DFT results

Calculations on cubic CaS(100)/cubic Si(100), fit 3 with r²SCAN+rVV10 yield a work of separation of 0.749 J m-2, a minimum atom–atom distance between film and substrate of 2.33 Å and an interface dipole potential of -1.93 eV.
With r²SCAN+rVV10, we obtain for hexagonal GaN(0001)A/trigonal SrMg2N2(0001), fit 2 a work of separation of 2.32 J m-2, a minimum atom–atom distance between film and substrate of 2.10 Å and an interface dipole potential of 1.28 eV.
Calculations on cubic CaSe(100)/tetragonal SrS2(112), fit 2 with r²SCAN+rVV10 yield a work of separation of 0.528 J m-2, a minimum atom–atom distance between film and substrate of 2.95 Å and an interface dipole potential of -0.0192 eV.
Calculations on F-43m InP(100) on Pnnm FeAs2(101) with r²SCAN+rVV10 yield a work of separation of 1.97 J m-2, a minimum atom–atom distance between film and substrate of 2.24 Å and an interface dipole potential of 0.747 eV.